First-principles data

HLE17 gives Fr2Na3I5 [No. 12] a mean electron mass of 0.36 m_e. PET-MAD-S 1.6 (machine-learned potential) predicts that YHfAs [No. 129] has an energy of formation of -1.05 eV/atom. HSE06+D3 gives SeS [No. 1] (+3% equibiaxial strain in (010)) a volume of 29.7 Å³/atom. PET-OMAD-S+D3(BJ) (machine-learned potential) gives Sc2InGa3N6 [No. 164] a shear modulus (Hill average) of 112.6 GPa, a Young's modulus (Hill average) of 287.7 GPa, an elastic constant C11 of 414.6 GPa, an elastic constant C12 of 145.3 GPa, an elastic constant C13 of 102.4 GPa and an elastic constant C33 of 412.4 GPa.